Mg2ZnS3 (Cmc21) by the study of doping limits (r²SCAN, against HSE06's band edges) => p-type Fermi level limit above Ev 0.23 eV, n-type dopability limit below the conduction-band minimum (CBM) 0.27 eV
Zn2CaSb2 (0001) surface (P-3m1) by DFT (r2SCAN) (remark: on (0001), next to Sb and Zn) => activation barrier Ea for dissociative adsorption of H2(g) calculated with the r2SCAN functional 1.294 eV, adsorption energy ΔE_ads of H2 dissociated into neighboring fragments, calculated with r2SCAN 1.23 eV, H2 dissociation TS energy (r2SCAN) 1.29 eV
ordered HgTe0.5S0.5 (Pna21) by r²SCAN+rVV10 => formation energy -0.17 eV atom⁻¹
Cu2Mg2Sr (C2/m) by DFT (r2SCAN) => mean atomic volume 23.0 Å³/atom
K2Pd3Se4 (Fddd) by DFT (r2SCAN) => bulk elastic modulus 24 GPa
Na5GaGe2 (P21/m), (001) surface by RPBE (remark: relaxed again to a volume 9% larger than its try's) => DFT (RPBE) adsorption energy for C* 4.04 eV
SrCs2Br4 (I4/mmm) by DFT (r2SCAN) => total magnetic moment per atom 0.00 Bohr magnetons per atom
rhombohedral FeCuO2 by r²SCANh => calculated minimum direct band gap 1.70 eV, density 5.56 g cm⁻³, energy relative to the most stable decomposition products 16 meV/atom [lab value: density 5.52 g/cm³ (delafossite, calculated from cell of artificial material, X-ray density)]
Hf3InN (Cmcm) by DFT-PBEsol => density 12.71 g cm⁻³, energy relative to the most stable decomposition products -19 meV/atom, electronic DOS g(EF) 0.46 per eV per atom
η-Cu2Zr4O by DFT (r2SCAN) => mean atomic volume 16.5 Å³/atom
Sc3Te (130) surface (Cmcm) by r²SCAN+rVV10 => workfunction 3.35 eV
Rh2Mg3Li (Fd-3m) by DFT (r2SCAN) => mean atomic volume 16.2 Å³/atom
Y3N2 (C2/m) by r²SCAN+rVV10 => mean atomic volume 18.1 Å³/atom
ordered Mg0.25Zn0.75Se (100) surface (P-43m) by the study of adsorption in HSE06 (starting from r²SCAN's structures) => ΔE_ads(CO) at the HSE06 level -0.09 eV
Sn15InMg16O48 (R3) by r²SCANh => formation energy -2.27 eV atom⁻¹
NbSi (Pnma) by DFT (r2SCAN) => total magnetic moment per atom 0.00 Bohr magnetons per atom
CuNiSb2 (011) surface (Pmma), slab: large by RPBE => DFT (RPBE) adsorption energy for H* -0.061 eV
AlZr2 (I4/mcm) by DFT (r2SCAN) => mean atomic volume 21.0 Å³/atom
Li2BeSiO4 (C2221) by r²SCAN+rVV10 => average electron effective mass 0.58 m₀
Cs2TiAs2O8 (Pnma) by hybrid DFT (HSE06) => calculated minimum direct band gap 5.80 eV
Ca2MgCu2 (C2/c), (201) surface by DFT (r2SCAN) => workfunction 2.96 eV
NaErF4 (I41/amd) by DFT (r2SCAN) => electronic part of the relative permittivity at the r²SCAN level 2.18
Au2Ba5O8 (I4/mmm) by hybrid DFT (HSE06) => calculated minimum direct band gap 2.85 eV, calculated energy gap including spin-orbit interaction 2.85 eV
BaPd(NO2)4·H2O (P21/c) by DFT (r2SCAN) => density 3.37 g cm⁻³, energy relative to the most stable decomposition products 90 meV/atom, energy of cohesion 4.08 eV atom⁻¹